cleavage of the Si–N bond of the silicon nitride cluster model SiF3-NHSiH3 by H3PO4 in aqueous solution, 1 explicit waters beyond the reactants, c(etchant) = 1 mol/L, associative by LC-ωPBE-D3(BJ)/SMD//B3LYP-D4 (remark: this method missed its lab check; ωB97M-V's Si-N barriers are far below those from measured etch rates) → Gibbs free energy barrier at 25 °C (largest rise from the reactants or any preceding minimum) 54.6 kJ mol⁻¹, base-10 logarithm of the per-bond Eyring rate in s⁻¹ at 25 °C and an etchant concentration of 1 mol L⁻¹ 3.2
TiN/o-Hf0.5Zr0.5O2/TiN stack in short circuit ((001)-oriented Pca2_1 film, Ti-terminated (111) electrodes), 8 cation planes thick, ordered alloy, rock-salt TiN strained to fit the film, abrupt single-domain model, polarization counted from cubic fluorite, with 1/2 O added and 1/2 H added for each outermost cation at its top interface by spin-polarized r2SCAN+rVV10 on geometries relaxed without spin (remark: not checked against measurements) → E_up − E_down per unit area -0.19 J/m^2
beta-Ga2O3 in C2/m, Nb on Ga's site, on the Ga site with 6 O neighbours at a mean 2.00 Å, net spin 0 μB at charge +2 and 1 μB at charge +1 by DD-r2SCAN (remark: such barriers missed their lab check, and real ones can be far lower) → height of the crossing point above the initial-state minimum in the configuration coordinate diagram, electron capture at q = +2 0.13 eV, electron capture barrier from Marcus theory (initial charge state +2) 0.13 eV
tantalum incorporated at one Al lattice site 5.7 Å beneath the NiAl(100) surface (Al-terminated) by r2SCAN+rVV10 on rescaled rev-vdW-DF2 geometries (remark: the same calculation in rev-vdW-DF2 missed its lab check on pure metals; the clean slab may be magnetic) → formation energy of substitutional Ta on the Al site (referenced to the elemental solids) 1.65 eV
a-In2O3, nearest metal to an H on metal at an O vacancy holding two H (charge +2) by r2SCAN ΔSCF (remark: not checked against measurements; a learned potential made the glass; without the cell's charged background, about 0.2 eV higher per unit of positive charge) → average In 3d binding energy shift for 7 sites occupied by In, with respect to the In average in the defect-free film 0.36 eV, min. ΔBE(In 3d) (7 In sites, vs. mean In BE of the defect-free film) 0.06 eV, In 3d chemical shift with respect to the average In 3d binding energy in the defect-free film, highest of 7 sites where that atom is indium 0.67 eV
a shorted capacitor of wurtzite Al0.67Sc0.33N (0001) between Pt(111) electrodes, 8 cation planes thick, ordered alloy with zigzag chains of the rarer cation, fcc Pt strained to fit the film, abrupt single-domain model, polarized from bottom to top, with one added N atom in the layer of cation plane 5 from the bottom, one per 55 Å², neutral cell, planes counted from the interface that the polarization points away from by r2SCAN+rVV10 (remark: not checked against measurements) → cation ⟨q_Bader⟩ in cation layer 7 2.23 e, cation ⟨q_Bader⟩ in cation layer 8 2.19 e
gaseous PH2(NMe2), name: (dimethylamino)phosphine by G0W0@ωB97X-D3(BJ)//ωB97X-D3(BJ) (remark: not checked against measurements) → vertical ionization energy from occupied level 10 (counted from the HOMO, degenerate levels as one) 21.8 eV, vertical ionization energy from occupied level 11 (counted from the HOMO, degenerate levels as one) 23.3 eV, vertical ionization energy from occupied level 12 (counted from the HOMO, degenerate levels as one) 28.3 eV
a-SiO2 with 4.1 surface OH sites per nm², band of the Si-O stretch of O bonded to C and Si (mixed with the symmetric Si-O stretch of O bonded to two Si; O-C stretch of CH3 bonded to O; 2 modes per cell) at the reacting site after the step O-H* + Si(nPr)(OMe)3 → O-Si(OMe)3* + C3H8, 1.5 nm² surface cell by rev-vdW-DF2 (remark: one small patch, and a learned potential made the glass; the product may have lower forms) → average interatomic distance in the bonds that stretch 1.642 Å